1. TaVO<sub>5</sub> (P2<sub>1</sub>/m), (010) facet, d<sub>slab</sub> = 5.6 Å: PBEsol electron affinity 4.83 eV
2. MgZnO<sub>2</sub> (P3m1), (11-20) facet, d<sub>slab</sub> = 9.8 Å: PBE+D3 electron affinity 3.58 eV